pristine W(110), reaction Ta(NtBu)(NMe2)3 → C10H26N4Ta* + H* (by C-H scission; Ta(NtBu)(NMe2)3 = (tert-butylimido)tris(dimethylamido)tantalum) at a full inhibitor layer of butanethiol (bound by BuSH → C4H9S* + ½ H2; 6.1 per nm²), less one molecule per cell,, surface cell area 1.48 nm² by r2SCAN+rVV10 (remark: not checked against measurements; from a constrained structure, not a true saddle; the reference layer relaxed to a lower form) => apparent activation energy relative to the separated reactants 2.39 eV, barrier height measured from the adsorbed state 3.13 eV, ΔE‡ shift of the TS level by the inhibitor (inhibited − uninhibited, best site on each) 6.41 eV
hydroxylated monoclinic HfO2(-111), with 2.3 terminal OH and 2.3 bridging OH per nm², reaction O-H* + HfCl4 → O-HfCl3* + HCl at a full inhibitor layer of butanethiol (bound by BuSH + OH* → C4H9S* + H2O; 3.8 per nm²), less one molecule per cell,, 1.31 nm² cell by r2SCAN+rVV10 (remark: not checked against measurements; from a constrained structure, not a true saddle) => apparent activation energy relative to the separated reactants -1.35 eV, barrier height measured from the adsorbed state 0.70 eV, ΔE‡ shift of the TS level by the inhibitor (inhibited − uninhibited, best site on each) 1.13 eV
pristine Cu(111), reaction [C6H6N]* + AlEt3 → Et* + [C6H6N]AlEt2 (AlEt3 = triethylaluminium) at a full inhibitor layer of aniline (bound by aniline → C6H6N* + ½ H2; 5.4 per nm²), less one molecule per cell,, surface cell area 1.48 nm² by r2SCAN+rVV10 (remark: not checked against measurements; a lower path may exist; from a constrained structure, not a true saddle) => apparent activation energy relative to the separated reactants 1.79 eV, barrier height measured from the adsorbed state 2.51 eV
pristine Ru(0001), reaction Ru(EtCp)2 → C14H17Ru* + H* (by C-H scission; Ru(EtCp)2 = bis(ethylcyclopentadienyl)ruthenium) at a full inhibitor layer of phenol (bound by phenol → C6H5O* + ½ H2; 2.5 per nm²), less one molecule per cell,, surface cell area 1.57 nm² by r2SCAN+rVV10 (remark: not checked against measurements; an unconfirmed saddle) => apparent activation energy relative to the separated reactants -0.22 eV, barrier height measured from the adsorbed state 0.89 eV, ΔE‡ shift of the TS level by the inhibitor (inhibited − uninhibited, best site on each) 2.07 eV
bare (100) face of TiN, reaction AlHMe2 → C2H6Al* + H* (by C-H scission, on the surface's metal atoms; AlHMe2 = hydridodimethylaluminium) at a full inhibitor layer of butanethiol (bound by BuSH → C4H9S* + ½ H2; 5.6 per nm²), less one molecule per cell,, surface cell area 1.78 nm² by rev-vdW-DF2//r2SCAN+rVV10 (remark: not checked against measurements; from a constrained structure, not a true saddle; the inhibitors move aside, over an unknown barrier; the reference layer relaxed to a lower form) => apparent activation energy relative to the separated reactants 0.34 eV, barrier height measured from the adsorbed state 1.24 eV, ΔE‡ shift of the TS level by the inhibitor (inhibited − uninhibited, best site on each) 0.72 eV
methylated amorphous SiO2 (a model of SiOCH), with 2.8 Si-CH3 and 1.4 OH per nm², reaction O-H* + Cu(dmap)2 → O-Cu(dmap)* + Hdmap (Cu(dmap)2 = bis(1-dimethylamino-2-propoxo)copper) at a full inhibitor layer of (dimethylamino)trimethylsilane (bound by SiMe3(NMe2) + H* → SiC3H9* + C2H7N; 0.7 per nm²), 1.45 nm² cell by ωB97M-V//r2SCAN+rVV10 (remark: not checked against measurements; one patch of a glass that a learned potential made; the slab may have a lower form) => apparent activation energy relative to the separated reactants -0.45 eV, barrier height measured from the adsorbed state 0.55 eV, ΔE‡ shift of the TS level by the inhibitor (inhibited − uninhibited, best site on each) 0.69 eV, energy change of reaction from isolated reactants to adsorbed products -0.79 eV, overall reaction energy, separated reactants to separated products 0.54 eV